DFT results

PBE gives ordered Mg0.4Zn0.6O (R3m, rhombohedral) (-2% uniaxial deformation along [0001]) a hole mass (harmonic mean over directions) of 0.821 m_e, an energy relative to the unstrained cell of 2.946 meV/atom and a uniaxial stress, positive in tension of -3.449 GPa.

mBJ gives In2Al8P5Sb5 (Cm, monoclinic) (+1.5% uniaxial deformation along [010]) a hole mass (harmonic mean over directions) of 0.388 m_e.

LDA predicts that CdSnGa4O8 (F-43m, cubic) has a hole mass (harmonic mean over directions) of 1.038 m_e.

LDA gives ScTaO4 (P-4m2, tetragonal) (pressurized to 2.5 GPa) a hole mass (harmonic mean over directions) of 1.155 m_e.

PBE predicts that CuAgN2O4 (Cm, monoclinic) (remark: doubtful) has a hole mass (harmonic mean over directions) of 8.587 m_e.

LDA predicts that ZrOS (F-43m) has a hole mass (harmonic mean over directions) of 0.578 m_e.

GLLB-SC gives GeSi4C7 (P-6, hexagonal) (remark: doubtful) a hole mass (harmonic mean over directions) of 0.293 m_e.

vdW-DF predicts that SnCdO2 (P4mm, tetragonal) has a hole mass (harmonic mean over directions) of 1.568 m_e.

PW91 predicts that WSiO4 (I-4m2) (remark: doubtful) has a hole mass (harmonic mean over directions) of 2.421 m_e.

r2SCAN+rVV10 gives ReLi2Cl6 (R-3) (remark: not the ground state) a hole mass (harmonic mean over directions) of 2.017 m_e and a largest spin moment on one atom of 1.820 μB.

mBJ predicts that SnSi3 (P3) has a hole mass (harmonic mean over directions) of 0.232 m_e.

PBE gives ordered Zr0.25Ti0.75O2 (C222, orthorhombic) (remark: doubtful) a hole mass (harmonic mean over directions) of 2.585 m_e.

PBE+D3(BJ) predicts that ordered InSe0.625S0.375 (Pm, monoclinic) has a hole mass (harmonic mean over directions) of 0.175 m_e.

PBE+D4 predicts that GaAl5As6 (Pmm2, orthorhombic) (-1.5% (001) biaxial strain) has a hole mass (harmonic mean over directions) of 0.204 m_e.

PBE predicts that Ba3SrTi2O8 (Amm2, orthorhombic) has a hole mass (harmonic mean over directions) of 1.558 m_e.

PBE+D3(BJ) gives cubic perovskite CsSnBr3 (+2% uniaxial deformation along [110]) a hole mass (harmonic mean over directions) of 0.053 m_e, an energy relative to the unstrained cell of 0.820 meV/atom and a uniaxial stress, positive in tension of 0.346 GPa.